Within MACE-MPA-0 (machine-learned potential), Ag₂NiPd₃V₆ (space group C2/m) is found to have a volume of 14 Å³/atom.

A neutral Ge-on-Si antisite (site 2 of 2) in Ti5Pt5Ge2Si3 (space group Imm2) (30-atom cell, from the pure elements) was studied in r2SCAN+rVV10+SOC (remark: doubtful: it includes the strain energy of another functional's geometry), where its formation energy equals 0.2 eV.

Sb substituting for Mg in MgAl2O4 (space group Cmcm) (1 in 10) was studied in PBEsol, where its substitution energy equals 8.5 eV.

Within EV93, a neutral vacant Mn site (Va_Mn) (site 1 of 2) in Mn₂O₆SnZn (space group R3) (40-atom simulation cell) is found to have a net spin moment of the cell of 25 μB and a largest spin moment on one atom of 4.067 μB.

AlMoW₄ (space group C2/m) was studied in r2SCAN, where its mean distance from Mo to its 8 nearest neighbours equals 2.737 Å and its mean distance from W to its 8 nearest neighbours equals 2.720 Å.

Within PBEsol, InPt₈ (space group I4/mmm) is found to have a formation energy of -0.2 eV/atom.

Within MACE-MPA-0 (machine-learned potential), Sr12Ag2MgIn (space group Cmmm) is found to have a formation energy of -0.1 eV/atom.

the C₃Cr₂Ti₂ (110) surface (space group C2/m) (11.3 Å slab) was studied in PBEsol, where its mean distance to the nearest neighbour equals 1.957 Å, its distance between the film's outermost nuclei equals 10.32 Å and its shortest distance between two atoms equals 1.890 Å.

Within r2SCAN+SOC, the GeLa₆Se₅ (010) surface (space group C2/m) (6.4 Å slab) (remark: doubtful) is found to have a work function of 2.3 eV.

A neutral vacant Te site (Va_Te) (site 6 of 9) in ordered ZnS₀.₁Te₀.₉ (space group P1) (40-atom simulation cell) was studied in HSE06, where its computed widest gap near the Fermi level equals 1.719 eV and its computed gap between filled and empty levels equals 1.719 eV.

Within HSE06, the gamma-MnO₂ (001) surface (space group C2/m) (6.0 Å slab) (remark: not the ground state) is found to have a mean distance to the nearest neighbour of 1.829 Å, a distance between the film's outermost nuclei of 5.963 Å and a shortest distance between two atoms of 1.801 Å.

A freestanding sheet of HfI₆Na₂ was studied in r2SCAN, where its ionization energy equals 6.8 eV.

Within r2SCAN, the CaIrRhSn₂ (100) surface (space group P4/nmm) (8.8 Å slab) is found to have a computed band gap of 0.0 eV.

Within PBEsol, the FeLaSi₂ (001) surface (space group Cmcm) (10.0 Å slab) is found to have a density of states within about 0.2 eV of the Fermi level of 0.770 states/eV per atom, a spin polarisation near the Fermi level of -30.99 % and a largest spin moment on one atom of 1.647 μB.

Within HSE06, the Nb₄NiP (101) surface (space group P4/mcc) (7.7 Å slab) (remark: doubtful: it includes the strain energy of another functional's geometry) is found to have a surface energy of 2.5 J/m2.

the Ag₃CoCu₂ (100) surface (space group C2/m) (12.3 Å slab) was studied in HSE06 (remark: doubtful), where its work function equals 4.1 eV.

Within r2SCAN, a neutral Cu-on-Sc antisite in CaScCu2Ge2 (space group P-3m1) (24-atom cell) is found to have a mean outward shift of the defect site's first shell of neighbours of -0.057 Å and a largest shift of a host atom of 0.125 Å.

Co₅FeMn₆ (space group Immm) was studied in r2SCAN (remark: doubtful: the cell isn't fully relaxed), where its density of states within about 0.4 eV of the Fermi level equals 0.647 states/eV per atom, its spin polarisation near the Fermi level equals 62.91 % and its largest spin moment on one atom equals 3.212 μB.

the Au₃Pd₄ (001) surface (space group Immm) (9.9 Å slab) was studied in PBEsol, where its surface energy equals 1.8 J/m2.

Within r2SCAN+SOC, the B₂Pt₅ (001) surface (space group C2/c) (11.4 Å slab) is found to have a density of states within about 0.2 eV of the Fermi level of 0.465 states/eV per atom.

A (001) film of In2HfO5 (about 11 Å thick (on the ordered crystal's own axes)) was studied in r2SCAN, where its computed smallest direct gap equals 2.581 eV.

Au₆CuIn₃ (space group R3̄) was studied in vdW-DF-cx, where its density of states within about 0.4 eV of the Fermi level equals 0.306 states/eV per atom.

A substitutional W impurity at the Ti site (W_Ti) in ordered Zr₀.₅Ti₀.₅Se₂ (space group P2/m) (1/4 substitution) was studied in HSE06, where its density of states within about 0.4 eV of the Fermi level equals 0.278 states/eV per atom.

Ga2AlAsTe3 (space group Cm) was studied in r2SCAN, where its formation energy equals -0.4 eV/atom.